elementary step Si2Cl6* → 2 SiCl3* on a NiSi(111) slab exposing both Ni and Si and precovered with 2.6 PF3/nm², simulation cell of 1.16 nm² in the surface plane by r2SCAN+rVV10//rev-vdW-DF2 (remark: the same calculation in rev-vdW-DF2 missed its lab check on clean surfaces' barriers; only an estimate, as no saddle converged; further bonds break past the saddle) => reaction barrier measured from the adsorbed reactant 1.35 eV, E_TS − E(gas-phase reactant) 0.82 eV
NO* on O-precovered Rh(111), 9.9 O nm⁻², simulation cell of 1.01 nm² in the surface plane by optB88-vdW//rev-vdW-DF2 (remark: the same calculation in rev-vdW-DF2 missed its lab check on clean surfaces; the layer rearranges into a higher form than its reference, and a lower one may exist; the search may have missed a lower arrangement of the layer) => adsorption energy ΔE_ads (exothermic negative) -1.64 eV, shift in adsorption energy vs. the clean surface (positive if weaker) 0.96 eV
cubic yttria (space group Ia-3), (N_O + Al_Y) complex, charge +4, C1 symmetry, local vibrational mode: the 2nd highest of 6, an asymmetric O-N-O stretch by r2SCAN meta-GGA (remark: its lab check passed, but had no case like this) => harmonic frequency 946 1/cm, ν̃_harm (¹⁴N → ¹⁵N at the defect's N) 927 1/cm
Ge(111), with one H on each top Ge atom, etch step (*Ge)GeHF2 + HF(g) → *GeH + GeHF3(g) (HF breaking the last Ge-Ge back bond), 1.25 nm² cell by r2SCAN+rVV10 => ΔZPE‡ (relative to the adsorbed state) -0.15 eV, zero-point correction to the barrier measured from the separated reactants -0.08 eV, ZPE correction to the reactant adsorption energy 0.07 eV, ZPE contribution to the overall reaction energy (reactants and products both separated) 0.00 eV
aqueous oxidation of the Si-H bond of SiF3-H by peracetic acid with HF, 3 additional explicit solvent waters, etchant standard state 1 mol/L, etchant pieces together from the start, non-lowest alternative, multistep oxidation by ωB97M-V/SMD//B3LYP-D4 (remark: this method missed its lab check; probably too high, as this functional overestimates saddles with a long O-O bond) => Gibbs free energy barrier at 25 °C (largest rise from the reactants or any preceding minimum) 79.8 kJ mol⁻¹
monoclinic zirconium dioxide (space group P2_1/c), C_i center, net spin moment: 0 μB for charge +4, 1 μB for charge +3, metastable defect configuration for charge +4 by HSE06 + one-dimensional multiphonon theory (remark: one charge is never the lowest (negative U); the host also self-traps holes; the repulsion is overstated; depends on where the coupling is taken; such values missed their lab check badly, and real capture can be far faster) => direct MPE hole capture cross section at 300 K (initial charge +3) 2.5e-21 cm², direct MPE hole capture cross section at 150 K (initial charge +3) 2.6e-23 cm², direct MPE hole capture cross section at 450 K (initial charge +3) 2.5e-20 cm², nonradiative hole capture coefficient at 300 K, direct multiphonon emission, for a centre initially in charge state +3 1.6e-14 cm³/s, apparent activation energy E_σ for hole capture at charge +3, from the cross-section near 300 K 0.15 eV
α-quartz silica (space group P3_221), (V_Si + Zr_Si) complex, N↑ − N↓ equivalent to 1 μB at q = +1 and 0 μB at q = 0 by r2SCAN meta-GGA (remark: this method missed its lab check) => (0/+1) CTL above the VBM 0.32 eV, (0/+1) CTL below the CBM 6.29 eV
O vacancy with 2 La in place of 2 Hf beside it near the interface of amorphous HfO2 on monolayer WS2, distance from interface 1 into the amorphous HfO2: 1.1 Å by HSE06+D3(BJ) (remark: one site in one model) => net spin polarization N↑ − N↓ in charge state 0 0.00 μB
HZO (HfZrO4) (space group P-1), Cr_i center, chemically ordered alloy by r2SCAN with HSE06 band edges (remark: a lower state may be missing; a charge may not be stable; the carriers may be the host's own; a further charge may be stable) => minimum stable charge q_min -3 e
AlN(0001) with 75% of the surface Al atoms terminated by OH and 25% by H2O, after adsorption of 8.0 HF/nm², lateral cell area of 1.00 nm² by rev-vdW-DF2//r2SCAN+rVV10 (remark: a rebuilt layer, which a real surface needn't reach; the polar slab has an unscreened field; the starting surface has a lower form) => shift of the vacuum level from the unmodified surface, relative to the potential deep in the slab 0.24 eV
alpha-aluminum oxide, (Y_Al + C_Al) complex, charge +1, atom: C with 3 O at 1.30 Å and 1 Y at 3.12 Å, part of the defect by PBEsol ΔSCF on r2SCAN geometries (remark: such values missed their lab check; less sure, as charge may have moved towards the hole) => C 1s core-level binding energy shift relative to substitutional C on the Al site in charge state +1 0.04 eV
amorphous InGaZnO4 of low density (5.24 g/cm³), O atom (bonded to 2 In and 2 Ga; to 2 In and 1 Ga without the defect; 3.34 Å from the defect) at interstitial H (charge +1; as a hydroxyl; nearest metals Ga at 2.4 Å, Ga at 2.6 Å, In at 2.8 Å, In at 3.1 Å and Zn at 3.3 Å) by r2SCAN meta-GGA (remark: such values missed their lab check; a learned potential made the glass; includes a lasting rearrangement of the glass) => C_Q(¹⁷O) 3.07 MHz, η_Q 0.56
niobium monocarbide (NbC) (space group Fm-3m), Ir diffusing by the vacancy mechanism, C-site substitutional–vacancy pair, vacancy also on the C site by r2SCAN meta-GGA (remark: not checked against measurements; activation energies built on it missed their lab check) => activation energy for migration in three dimensions 2.73 eV, highest transition-state energy among the impurity hops, referenced to the ground-state impurity–vacancy complex 1.73 eV
Si–O bond cleavage in Si(OH)3-OSiH3 (a cluster model of SiO2) by H3PO4 in aqueous solution, no added explicit waters, c(etchant) = 1 mol dm⁻³, via an associative pathway by DLPNO-CCSD(T)/CBS//B3LYP-D4 plus ωB97M-V/SMD solvation (remark: this method missed its lab check; in ωB97M-V/SMD it lies below a neighboring minimum, so is no barrier from that side) => Gibbs energy at 25 °C of the second transition state, where the silicon–oxygen bond breaks, referenced to infinitely separated reactants 61.1 kJ mol⁻¹
Cl-terminated Si(001)-(2×1), band of the symmetric Si-Cl stretch of Cl bonded to Si (mixed with the Ge-Si stretch of Si bonded to three Cl and Ge; one mode per cell) at the reacting site after the step SiCl2(g) + Cl* → SiCl3* (at a surface Ge atom next to Ge), lateral cell size 2.4 nm² by r2SCAN+rVV10 (remark: the product may have lower forms) => harmonic vibrational frequency 510 1/cm
4H-silicon carbide, (C_Si + C_Si) complex, 4H polytype, charge +1, spin 1/2, on the quasi-cubic site of Si and the quasi-cubic site of Si, about C1 symmetry, nucleus: C with 4 C at 1.56 to 1.67 Å, part of the defect, 1.56 Å from the atom with the most spin by HSE06 hybrid DFT => A(¹³C) principal value (smallest in magnitude) -23.3 MHz, intermediate-magnitude principal value of the ¹³C hyperfine tensor -24.6 MHz, largest-magnitude principal component of the carbon-13 HFC tensor -25.8 MHz, core-polarization contribution to the ¹³C isotropic hyperfine coupling constant 2.68 MHz
amorphous In-Ga-Zn oxide (In:Ga:Zn = 5:1:6), O atom (bonded to 2 In and 2 Zn; 3.64 Å from the defect) (the lower in coupling of 2 such) at an O vacancy with one H 3.2 Å away (charge -1; as H on metal; the missing O was bonded to 1 In, 1 Ga and 1 Zn; the metals nearest to the vacant site are In at 1.7 Å, In at 2.0 Å, In at 2.3 Å, Zn at 2.3 Å and Zn at 3.7 Å) by LAK on r2SCAN geometries (remark: such values missed their lab check; a learned potential made the glass; the structure isn't a minimum in HSE06; metals trap two of the electrons, and in HSE06 such forms are almost never as stable as charge +1) => C_Q(¹⁷O) -3.16 MHz
Ru(0001) with 4.0 I/nm² on the terrace, etch step *RuI + *I → RuI2(g) (the Ru is an adatom, and takes I from the terrace), lateral cell area of 1.01 nm² by transition-state theory on r2SCAN+rVV10 (remark: not checked against measurements; the products lie above the transition state) => log10 of the rate constant of the barrier-crossing step at 25 °C, with k in s⁻¹ 7.9, log10 of the rate constant of the barrier-crossing step at 250 °C, with k in s⁻¹ 9.9, log10 of the rate constant of the barrier-crossing step at 600 °C, with k in s⁻¹ 10.9
excess nitrogen atom in a-TaC, saddle point that sets the percolation threshold energy in one cell, nearby Ta at 1.91, 1.98 and 2.00 Å, not ZPE-corrected by r2SCAN meta-GGA (remark: not checked against measurements; a cell of the glass isn't fully settled; the settled glass's own saddles weren't calculated, which makes the barrier unsure; the chain of hops may not join up in DFT; for H in metallic glasses such barriers are mostly above the measured ones; a learned potential made the glass) => activation energy for permeation per atom relative to N2 gas 1.78 eV
amorphous Ga-Zn oxide (Ga:Zn = 1:2), O atom (bonded to 3 Zn; 3.88 Å from the defect) at interstitial H (charge -1; as a hydroxyl; nearest metals Ga at 2.5 Å, Zn at 2.6 Å, Zn at 2.7 Å, Zn at 2.8 Å and Ga at 2.8 Å) by r2SCAN meta-GGA (remark: such values missed their lab check; a learned potential made the glass; metals trap two of the electrons, and in HSE06 such forms are almost never as stable as charge +1) => C_Q(¹⁷O) 3.87 MHz, η_Q 0.79
Cd1 Mg3 Te4 (space group P-43m), Y_Mg center, ordered alloy, at the chemical-potential limit that minimizes the defect formation energy, μ_Y = -2.67 eV and μ_Mg = -1.02 eV referenced to the elements by r2SCAN+rVV10 with HSE06 band edges (remark: not checked against measurements) => formation energy (charge +1, Fermi level at VBM) -0.42 eV, formation energy (charge -1, Fermi level at VBM) 4.56 eV, formation energy (charge -2, Fermi level at VBM) 7.92 eV, formation energy (charge -3, Fermi level at VBM) 10.73 eV, formation energy for E_F in the middle of the band gap 0.95 eV
monoclinic hafnia, (W_Hf + Si_Hf) complex, net spin moment: 1 μB for charge -1, 2 μB for charge -2, metastable defect configuration for charge -1 by HISS (remark: may be a broken-symmetry spin state; this method missed its lab check) => (−2/−1) CTL above the VBM 5.40 eV, (−2/−1) CTL below the CBM 1.18 eV
the third transition state in the aqueous cleavage of the Si-N bond of Si(OSiH3)3-NHSiH3 (a cluster model of silicon oxynitride) by H2F3⁻, 3 further explicit waters, etchant at 1 mol/L, associative path; at this point: Si-N breaks by ωB97M-V/SMD//B3LYP-D4 => WBI of the Si–N bond to the leaving group 0.17, central Si atomic charge (IAO) 1.95 e, IAO partial charge of the leaving nitrogen atom -0.97 e
gallium phosphide (GaP) (space group F-43m), Ni_Ga at the Ga core of the 90° Shockley partial dislocation, Burgers vector 1/6⟨112⟩, line along ⟨110⟩, glide plane (111), core structure: glide set, with the double-period reconstruction, one defect per 15.4 Å of line by HSE06 on r2SCAN geometries (remark: the same calculation in r2SCAN missed its lab check in Si) => segregation energy to the dislocation with E_F at VBM + 0.75 eV, sign chosen so that positive means attraction 1.14 eV
solute B at the Σ11 (113) [1-10] symmetric tilt boundary of a bcc W bicrystal, interstitial site, solute coverage 1.0 atoms/nm² by r2SCAN + Landauer transport (remark: this method missed its lab check on pure metals' clean boundaries; may not be converged) => additional specific resistance due to the solute -0.010 fΩ m², RA 1.33 fΩ m², mean reflection coefficient for electrons 53.4 %, Landauer conductance per unit area 0.4005 ×10¹⁵ S/m²
wurtzite gallium nitride, (Be_i + As_N) complex, defect charge +2, Cs point symmetry by HSE06 at r2SCAN's lattice => average distance between the defect Be atom and 3 neighboring N atoms 1.708 Å
an extra In atom in amorphous Y2O3, mean over cells' lowest sites by DD-PBE0 on r2SCAN geometries (remark: not checked against measurements; a learned potential made the glass) => (+1/+3) CTL above the VBM 3.33 eV, (0/+1) CTL above the VBM 4.82 eV
clean Re(0001), surface Re atom (bonded to 9 Re, and to N of the adsorbate; 0.1 Å above the adsorbate-free surface's top heavy atom; one of 2 alike) beside the adsorbed product of the step SiMe3(NMe2) → SiMe3* + NMe2*, adsorbed at an areal density of 0.95/nm² by PBEsol ΔSCF on r2SCAN+rVV10 geometries (remark: its lab check passed, but had no case like this; the product may have lower forms) => Re 4f7/2 core-level binding energy relative to E_F (calibrated against one experimental peak) 40.42 eV, binding energy offset of the rhenium 4f7/2 photoemission peak from the substrate's own peak -0.02 eV
HfO2:Ba (6.25 cat%) in the monoclinic P21/c phase with compensating V_O on 3.12% of sites, in-plane cell vectors of the polar phase's (111) plane scaled by +2% biaxial strain, own orientation of lowest energy, one special quasi-random Hf30Ba2O62 cell by r2SCAN+rVV10 (remark: the monoclinic phase is strongly distorted) => Ba effective coordination number 7.0, d_mean(Ba), bond length 2.669 Å, Hf effective coordination number 5.9, d_mean(Hf), bond length 2.106 Å, O effective coordination number 3.0, d_mean(O), bond length 2.109 Å
a Si dangling bond (backed by two Si and one O) near the interface of Al2O3 on Si(001), 0.6 Å into the Si from interface 2, the lower (001) face of Si against Al2O3, total charge 0, reaction: Si• + HF → Si-F + H by HISS (remark: one path at one site in one model; the released atom ends up bonded, not free; an end point may not be fully relaxed; more than one step, with one saddle converged; not checked against measurements) => relative energy of the transition state (zero: separated neutral dangling bond and HF gas molecule) 1.18 eV
As vacancy near the heterointerface of In0.5Ga0.5As grown pseudomorphically on InP(001), 9.6 Å into In0.5Ga0.5As from interface 2, local environment 2 Ga + 2 In by HSE06 hybrid DFT (remark: one site in one model; one charge is only metastable; this method missed its lab check) => trap energy E_T − E_V for the +2/+1 transition, with respect to the InP valence band -0.09 eV, thermodynamic transition level (+2/+1), energy below the conduction band edge of InP 1.41 eV, trap energy E_T − E_V for the +1/0 transition, with respect to the In0.5Ga0.5As valence band 0.78 eV, thermodynamic transition level (+1/0), energy below the conduction band edge of In0.5Ga0.5As -0.27 eV, trap energy E_T − E_V for the +1/0 transition, with respect to the InP valence band 1.24 eV, thermodynamic transition level (+1/0), energy below the conduction band edge of InP 0.08 eV
bond-breaking step that turns adsorbed SiClCH3 into adsorbed SiCH3 plus chlorine adatom on Co/Si-terminated CoSi2(110) by harmonic transition-state theory on optB88-vdW//rev-vdW-DF2 (remark: the same calculation in rev-vdW-DF2 missed its lab check on barriers) => log10(k_1/s⁻¹), forward step, T = 200 °C 9.1, log10(k_1/s⁻¹), forward step, T = 300 °C 9.7, log10(k_1/s⁻¹), forward step, T = 400 °C 10.2, log10 of the reverse rate coefficient in s⁻¹ per surface site at 300 °C, for unit coverages of the reacting species 7.6